Relaxed structures from a DFT study of the reaction Si2Cl6* → 2 SiCl3* on Si-terminated NbSi2(10-12) precovered with 5.2 Br per nm²

They can include metastable forms and reference structures, such as a clean host or a free molecule. Learned potentials proposed many of the starting structures, and made any amorphous part.

A slab (Br8Nb27Si60), relaxed in rev-vdW-DF2 with the first 45 atoms held:
95
Lattice="14.3393 0 0 -4.658 10.7008 0 0 0 27.5" pbc="T T F"
Si 10.837 1.617 6
Si 6.56 2.243 6.037
Si -0.275 5.184 6
Si 9.787 5.81 6.037
Si 2.952 8.751 6
Si -1.325 9.377 6.037
Si 13.782 0.504 6.487
Si 2.67 4.071 6.487
Si 5.897 7.638 6.487
Nb 8.364 0.541 6.881
Si 4.105 1.081 6.863
Nb 11.592 4.108 6.881
Si 7.332 4.648 6.863
Nb 0.479 7.674 6.881
Si 10.559 8.215 6.863
Nb 0.284 2.986 7.313
Nb 3.511 6.553 7.313
Nb 6.738 10.12 7.313
Nb 1.702 0.082 7.744
Nb 4.929 3.648 7.744
Nb 8.156 7.215 7.744
Si 9.119 3.031 7.763
Si -1.993 6.598 7.763
Si 1.234 10.165 7.763
Si 12.238 1.901 8.138
Si 1.126 5.468 8.138
Si 4.353 9.035 8.138
Si 6.803 2.023 8.588
Si 2.526 2.649 8.626
Si 10.03 5.59 8.588
Si 5.753 6.216 8.626
Si -1.082 9.157 8.588
Si 8.981 9.783 8.626
Si 9.748 0.911 9.076
Si -1.364 4.478 9.076
Si 1.863 8.045 9.076
Nb 4.331 0.947 9.47
Si 0.071 1.487 9.451
Nb 7.558 4.514 9.47
Si 3.298 5.054 9.451
Nb 10.785 8.081 9.47
Si 6.525 8.621 9.451
Nb 10.589 3.393 9.901
Nb -0.523 6.96 9.901
Nb 2.704 10.526 9.901
Nb 12.013 0.503 10.287
Si 5.097 3.436 10.325
Nb 0.9 4.069 10.285
Si 8.325 7 10.324
Nb 4.124 7.629 10.283
Si -2.792 10.567 10.325
Si 8.226 2.291 10.708
Si 11.45 5.866 10.701
Si 0.335 9.431 10.704
Si 12.838 3.069 11.142
Si 1.726 6.636 11.141
Si 4.946 10.189 11.133
Si 2.689 2.415 11.24
Si 5.918 5.983 11.243
Si 9.141 9.546 11.241
Si 5.722 1.319 11.739
Si 8.961 4.885 11.745
Si -2.155 8.45 11.752
Nb 0.273 1.389 11.993
Nb 3.501 4.957 11.995
Nb 6.729 8.518 12.002
Si 10.491 1.852 12.183
Si -0.64 5.416 12.166
Si 2.596 8.994 12.179
Nb 3.348 0.214 12.436
Nb 6.579 3.781 12.439
Nb 9.811 7.344 12.437
Nb 11.232 4.38 12.829
Nb 0.117 7.939 12.833
Si 12.291 0.343 12.909
Nb 7.977 0.832 12.867
Si 1.155 3.912 12.902
Si 4.353 7.429 12.91
Si 4.211 2.769 13.119
Si 7.456 6.327 13.114
Si -3.671 9.897 13.114
Si 8.92 3.127 13.499
Si -2.194 6.675 13.502
Si 5.224 9.958 13.542
Si 1.01 10.236 13.498
Si -1.107 2.899 13.733
Si 2.048 6.385 13.736
Br 3.253 1.556 14.916
Br 6.524 5.111 14.93
Br 9.759 8.671 14.934
Br 6.763 0.504 15.342
Br 10.081 4.011 15.338
Br -1.034 7.55 15.34
Br -0.731 2.368 15.939
Br 2.449 5.865 15.941
